DFT results

formula & case & theory & remark & result \\
\hline
interstitial N in the subsurface region of the Si/Ti-terminated C54 TiSi$_2$(131) surface & axes a < b < c, the most weakly bound atom of an adsorbed layer of 5.4 N atoms/nm² (4 per cell), with the others left on the surface, most stable site 2.15 to 4.3 Å deep & rev-vdW-DF2 & - & lowest of the three N normal-mode frequencies in a rigid host 296 1/cm; N vibrational frequency (second highest of three modes, frozen lattice) 655 1/cm; ν$_{max}$(N) (highest of 3 modes, fixed host) 750 1/cm \\
one nitrogen atom introduced into the amorphous Mo$_2$C structure & in one cell, at the highest saddle of the easiest endless path, with nearby atoms Mo 1.95, Mo 1.96, Mo 2.03, Mo 2.17 Å away & DFT-r2SCAN & a learned potential made the glass; no mode is imaginary here, as the unstable one also moves the host & lowest of the three normal-mode frequencies of nitrogen in a rigid host 408 1/cm; second-highest of the three vibrational frequencies of N in the frozen host 569 1/cm; nitrogen vibrational wavenumber in the fixed host (highest of three modes) 749 1/cm \\
one nitrogen atom introduced into the amorphous Ru$_{70}$Ta$_{30}$ structure & in one cell, at the most stable site, with nearby atoms Ta 2.05, Ta 2.09, Ru 2.10, Ta 2.13, Ru 2.14 Å away & DFT-r2SCAN & a learned potential made the glass & lowest of the three normal-mode frequencies of nitrogen in a rigid host 382 1/cm; second-highest of the three vibrational frequencies of N in the frozen host 538 1/cm; nitrogen vibrational wavenumber in the fixed host (highest of three modes) 630 1/cm \\
atomic N on the Si-terminated ZrSi2(021) surface & axes c < a < b, the most weakly bound atom of an adsorbed layer of 9.8 N atoms/nm² (6 per cell), with the others left on the surface, most stable site & rev-vdW-DF2 & the layer reconstructs the surface, and other reconstructions may be lower & lowest of the three N normal-mode frequencies in a rigid host 298 1/cm; N vibrational frequency (second highest of three modes, frozen lattice) 405 1/cm; ν$_{max}$(N) (highest of 3 modes, fixed host) 752 1/cm \\